Calculated properties

formula	symmetry	case	method	remark	E_f [eV]
NbSiC₂	Pmn2₁	neutral Va_{C} (next to 3 Nb and 1 Si), 32-atom supercell, referenced to the pure elements	OFR2	doubtful: it includes the strain energy of another functional's geometry	1.1